Computed values

PBE run on WN (space group P63mc), (10-10) surface, 7.5 Å film finished: E_vac − E_F = 4.37 eV [measured: WN (phase not stated): work function 5 eV]
LDA run on tetragonal BaSrZrTiO6 (space group P42/m), vanadium at the zirconium position, sublattice concentration 1/4 finished: net spin magnetization integrated over the cell = 1 μB, highest spin moment of any atom = 0.777 μB